DFT results

Q: What does PBEsol give for orthorhombic Mg4 Sn3 (Immm, no. 71)?
A: The density of states within about 0.2 eV of the Fermi energy is 0.402 states/eV per atom.

Q: What does TASK give for orthorhombic ordered Mg0.25Cd0.25Zn0.5O (Pmm2, no. 25)?
A: The me* is 0.29 m_e.

Q: What does AM05 give for A15 V3Au (Pm-3n) (+0.75% biaxial strain in the (111) plane)?
A: The density of states within about 0.2 eV of the Fermi energy is 1.804 states/eV per atom.

Task: estimate the PBEsol result for SrBi2O6 (P-31m) (at 7.5 GPa).
Answer: harmonic mean of the directional hole effective masses 3.104 m_e

Task: estimate the r²SCAN result for orthorhombic ordered Sr0.5Ca1.5IrAgN (Cmmm, no. 65).
Answer: average volume per atom 20.0 Å³ per atom

Q: What does PET-OMat-S (machine-learned potential) give for tetragonal Cu2 La2 S5 (P4_2/m, no. 84)?
A: The average volume per atom is 22.2 Å³ per atom.

Q: What does EAM (force field) give for orthorhombic ordered W0.5Mo0.5 (Cmm2, no. 35)?
A: The average volume per atom is 15.8 Å³ per atom.

Q: What does PBEsol give for monoclinic Co5 Fe2 (C2/m, no. 12)?
A: The density of states within about 0.2 eV of the Fermi energy is 1.018 states/eV per atom, the spin polarization near EF is -54.25 % and the largest atomic spin magnetic moment is 2.471 Bohr magnetons.

Q: What does HSE06 give for cubic In3 Lu1 (Pm-3m, no. 221) (in the NpIn3 lattice)?
A: The density of states within about 0.4 eV of the Fermi energy is 0.386 states/eV per atom.

Q: What does optB88-vdW give for rhombohedral ordered InTe0.5Se0.25S0.25 (R3m, no. 160) (+2.25% (0001) biaxial strain, out-of-plane dimension fixed)?
A: The theoretical smallest direct gap is 0.156 eV.

Task: estimate the PBEsol result for trigonal Al1 As2 In2 Sb1 (P-3m1, no. 164) (-1.5% isotropic strain within the (0001) plane).
Answer: theoretical bandgap energy 0.00 eV

Task: estimate the PBEsol result for orthorhombic ordered In0.75Al0.25Sb (Amm2, no. 38).
Answer: average volume per atom 33.2 Å³ per atom

Q: What does r²SCAN give for trigonal Au1 Cu2 In1 Sn4 (P-3m1, no. 164)?
A: The enthalpy of formation is 0.00 eV atom⁻¹.

Q: What does HISS give for tetragonal Al3 Mo1 Ru4 (P4/mmm, no. 123)?
A: The average volume per atom is 13.3 Å³ per atom.

Q: What does r²SCAN give for rhombohedral Al1 Mn1 O6 Sc2 (R3, no. 146)?
A: The average volume per atom is 10.4 Å³ per atom.

Task: estimate the PBEsol result for CaZnSe2 (I-42d).
Answer: harmonic mean of the directional hole effective masses 0.454 m_e